Simulation summary

Compound	Symmetry	Case	Functional	Remark	Result	experiment
monoclinic Ga2Ag2SeS3	C2	Ga_Ag defect, at the defect's most favorable μ limit	r2SCAN with HSE06 band edges	-	ΔEf(q = +2) with the Fermi energy at the VBM -1.06 eV; ΔEf(q = 0) with the Fermi energy at the VBM 1.48 eV	-
hexagonal Al3Zr4C6	P6_3/mmc	(10-12) face, top layer Al, then Zr (out of 3 Zr), C (out of AlC2), Al, C (out of 4 C), AlC (out of AlC2), Zr (out of 3 Zr), C, half a plane of C, Zr, Al, 2 Zr (out of 3 Zr), C (out of AlC2), Al, 3 C (out of 4 C), AlC (out of AlC2), 2 Zr (out of 3 Zr) and C	r2SCAN meta-GGA	-	surface energy σ 2.65 J/m2	-
orthorhombic HfO2	Pca2_1	Mg_Hf–Ta_Hf complex	PBE0	some electrons of Mg_Hf–Ta_Hf(-6) may be the host's own; Mg_Hf–Ta_Hf(-6) may not be converged; some electrons of Ta_Hf(-4) may be the host's own	pair binding energy (energy released on pairing) for Mg_Hf[2−] + Ta_Hf[4−] ⇌ (Mg_Hf–Ta_Hf)[6−] -1.04 eV	-
c-Si	-	Al_Si–O_i complex	HSE06 hybrid DFT	-	ε(1+/1−) − Ev 0.25 eV; Ec − ε(1+/1−) 0.89 eV	-
cubic In2O3	-	Ga_In–v_In complex	HSE06 hybrid DFT	the host may rearrange around Ga_In–v_In(+1)	net spin moment at charge +1 2 μ_B	-
orthorhombic PdBaS2	Cmcm	-	r2SCAN+rVV10	-	atomic volume 25.3 Å³ per atom	-
MgO	Fm-3m	Ga on Mg's site next to N on O's site	PBE0	-	ε(2+/1+) − Ev 0.75 eV; ε(1+/0) − Ev 1.97 eV; ε(0/2−) − Ev 6.72 eV	-
NaBa3TaO6	R-3c	Ta vacancy	r2SCAN with HSE06 band edges	further charges may be stable	photoluminescence linewidth at 300 K for recombination of a conduction-band electron with the defect in charge state -4 0.50 eV	-
tetragonal Ba5Sb2OSe	P4/mmm	(001) face, top layer Ba, then Sb, from the bulk band edges	HSE06 hybrid DFT	-	ionization potential (IP) 3.23 eV	-
wurtzite ZnO	P6_3mc	(21-30) face, top layer ZnO, then ZnO, from the bulk band edges	HSE06 hybrid DFT	-	ionization potential (IP) 7.05 eV	ZnO (P63mc): ionisation energy 7.82 eV (photoemission threshold)
tetragonal BiGd2O2	I4/mmm	(101) face, top layer half a plane of Bi, then O	r2SCAN meta-GGA	-	m_loc of the uppermost Gd sites 6.81 μ_B	-
Al2SbAs	P-4m2	(001) surface, ending in half a plane of Al over As, from the bulk band edges	HSE06 hybrid DFT	-	EA 4.16 eV	-
Ba3Si2B6O16	P-1	Tm on Ba's site, site 1a at 0 0 0, in the growth that favours it most	r2SCAN with HSE06 band edges	further charges may be stable	defect formation energy at mid-gap 0.51 eV	-
post-perovskite PtCaO3	-	(001) face, top layer O, then Pt, from the bulk band edges	HSE06 hybrid DFT	-	EA 4.41 eV	-
half-Heusler SnPtTh	-	(110) face, top layer SnPtTh, then SnPtTh	r2SCAN meta-GGA	-	surface energy σ 1.42 J/m2	-
rutile SnO2	P42/mnm	In on Sn's site next to Zn on Sn's site	PBE0	the host may rearrange around In_Sn–Zn_Sn(0)	pair binding energy (energy released on pairing) for In_Sn[0] + Zn_Sn[0] ⇌ (In_Sn–Zn_Sn)[0] 1.34 eV	-